Calculated properties

1. O adsorbed on monolayer Rh on Os/Ru(0001) under +3% strain: BEEF-vdW (Quantum ESPRESSO) oxygen adsorption energy (θ = 1/4 ML) -1.82 eV, work-function change Δφ at 1/4 monolayer 0.61 eV
2. Ga atom diffusing along Si(0)–Si(II)–O at the model B (001) Si–SiO2 interface (entry 34, 2.34 Å Si–Si bond, 145° Si–O–Si angle): HSE06 (VASP, on relaxed structures, force limit: 0.015) formation energy with the atom's chemical potential taken in crystalline Si 2.41 eV
3. single O hop via Si⁰-Si²⁺-O (Si(001)/SiO2 interface, model B, entry #30, r(Si-Si) = 2.37 Å, θ(Si-O-Si) = 143°, strain ε = +3.0%): HSE06 (CP2K, on a learned potential's structure) site energy difference (final site minus initial site) 5.62 eV
4. atom of phosphorus moving across linkage 32 (Si²⁺-O-Si⁴⁺, bond angle of 157 degrees) in model A of the interface between Si(110) and SiO2: HSE E_mig 1.20 eV
5. O-covered Ni–Cu–Ni(111) surface under a strain of +2%: BEEF-vdW (Quantum ESPRESSO, free layers: 2, k points: 12, layers: 4) oxygen adsorption energy (θ = 1/4 ML) -2.46 eV
6. As-doped a-Ti0.62(Si,Ge)0.38/Si0.5Ge0.5 interface (sample 3, dopant on Si site 1 in layer 1, coordination 3 Ti + 2 Ge + 1 Si): HSE06 + SOC segregation energy E_seg from the bulk -1.43 eV, change in electron Schottky barrier height -0.118 eV
7. oxygen chemisorbed on a one-atom-thick aluminum overlayer on the (111) face of rhodium at +0.7 percent strain: the mean of r2SCAN and BEEF-vdW oxygen adsorption energy (θ = 1/4 ML) -4.73 eV, differential adsorption energy of oxygen on going from 1/4 to 1/2 monolayer -4.63 eV, E_ads(O) from 1/2 to 1 ML -4.82 eV, work-function change Δφ at 1/4 monolayer 0.27 eV, frequency of the oxygen vibration normal to the surface at 1/4 ML coverage 479 cm^-1, energy change ΔE for reversing the order of the top two layers beneath an oxygen adlayer 0.97 eV per atom
8. Σ5(310) grain boundary in rhodium with boron segregated to interstitial site 1: PET-MAD (a learned potential, grain ang: 20, relaxed ang: 14) grain boundary segregation energy per defect -1.09 eV, excess volume 0.497 Å